Pd6ZnIn5 (space group C2/m)
functional: r2SCAN+SOC
density of electronic states g(E) within roughly 0.4 eV on either side of the Fermi level: 0.323 states/eV per atom

AgAu$_5$Ga$_6$Zn$_3$ (space group P31m, no. 157), middle pair
functional: GAM
density of electronic states g(E) within roughly 0.4 eV on either side of the Fermi level: 0.369 states/eV per atom

Au$_2$Nb$_5$ (space group I4/mmm, no. 139), neutral niobium antisite on the gold site (Nb$_{Au}$), 35-atom cell
functional: r²SCAN
density of electronic states g(E) within roughly 0.4 eV on either side of the Fermi level: 0.886 states/eV per atom

CuIr$_2$Zn$_3$ (space group P2/m, no. 10)
functional: PBEsol
remark: doubtful: it relaxed to a cell whose proportions differ from the given one's by over 8%
density of electronic states g(E) within roughly 0.4 eV on either side of the Fermi level: 0.274 states/eV per atom
modulus of rigidity (Hill average): 74.18 GPa
Young's modulus (Voigt–Reuss–Hill average): 197.8 GPa
Poisson's ratio (Hill): 0.333
v$_L$ (polycrystal): 4.668 km s⁻¹
transverse sound velocity v$_t$ of the polycrystalline aggregate: 2.335 km s⁻¹

Sr2SnGe2 (space group P4/mbm), neutral Sn vacancy, 30-atom cell
functional: r²SCAN
density of electronic states g(E) within roughly 0.4 eV on either side of the Fermi level: 0.477 states/eV per atom

MgTaTi (space group P4/nmm, no. 129), tantalum-site scandium (Sc$_{Ta}$), 1 in 8
functional: r2SCAN+SOC
density of electronic states g(E) within roughly 0.4 eV on either side of the Fermi level: 0.961 states/eV per atom

Ga$_3$LaNi (space group I4mm, no. 107), gallium-site zinc (Zn$_{Ga}$) (6-fold site), 1 in 15
functional: HSE06
density of electronic states g(E) within roughly 0.4 eV on either side of the Fermi level: 0.395 states/eV per atom

Ti3Al7 (space group P-1)
functional: r²SCAN
density of electronic states g(E) within roughly 0.4 eV on either side of the Fermi level: 0.438 states/eV per atom

ThCr2Si2-type GdIr$_2$Si$_2$, silicon-site arsenic (As$_{Si}$), 1 in 10
functional: r²SCAN
remark: not the ground state
density of electronic states g(E) within roughly 0.4 eV on either side of the Fermi level: 0.319 states/eV per atom
spin polarization near the Fermi level: 2.26 %
M$_{tot}$ per cell: 35.89 μ_B
largest atomic spin magnetic moment: 7.107 μ_B

Y4Sn3 (space group I-43d)
functional: PBEsol
density of electronic states g(E) within roughly 0.4 eV on either side of the Fermi level: 0.538 states/eV per atom

Ge$_4$Si$_5$Sn$_3$ (space group Pm, no. 6), neutral silicon vacancy (V$_{Si}$) (site 5 of 5), 24-atom cell
functional: PBEsol
density of electronic states g(E) within roughly 0.4 eV on either side of the Fermi level: 0.238 states/eV per atom

Pt$_7$Sn (space group Fm$\bar{3}$m, no. 225), tin-site indium (In$_{Sn}$), 1 in 4
functional: vdW-DF2
density of electronic states g(E) within roughly 0.4 eV on either side of the Fermi level: 1.198 states/eV per atom